Within r2SCAN+rVV10, Zn<sub>2</sub>OS (space group P2<sub>1</sub>) is found to have a calculated energy band gap of 1.00 eV. Measurements on ZnO0.5S0.5 (alloy) find a band gap of 2.6 eV (films by pulsed laser deposition and ALD).
PtSe<sub>2</sub> (space group R-3m) was studied in r2SCAN+rVV10, where its calculated energy band gap equals 0.47 eV. In the lab, PtSe2 (1T, P-3m1) shows a band gap of 0.62 eV (film, bilayer, scanning tunneling spectroscopy).
HfScY<sub>2</sub>La<sub>3</sub>BaO<sub>12</sub> (space group P-1) was studied in hybrid DFT (HSE06), where its calculated energy band gap equals 5.98 eV.
Within HSE06+D3, C<sub>30</sub>H<sub>10</sub>O<sub>2</sub>N<sub>10</sub>S<sub>12</sub> (space group P-1) is found to have a calculated energy band gap of 0.71 eV.